Calculated properties

transition-state theory on HSE06-D3(BJ)//r²SCAN+rVV10 predicts that the reaction [C2H2O2]H* + RuO4 → [C2H2O2]ORuO2(OH)* at a full inhibitor layer of acetic acid (bound by AcOH + OH* → C2H3O2* + H2O; 0.7 per nm²) on methyl-terminated amorphous SiO2 with residual OH (2.8 Si-CH3 and 1.4 OH per nm²), a model of SiOCH (1.45 nm² supercell, gas pressure 10 Pa) (remark: not checked against measurements; its electronic state is in doubt; one patch of a glass that a learned potential made; the slab may have a lower form; with estimated vibrations) has a log10 of the rate constant of the reaction from the adsorbed state in s⁻¹ (250 °C) of -1.2.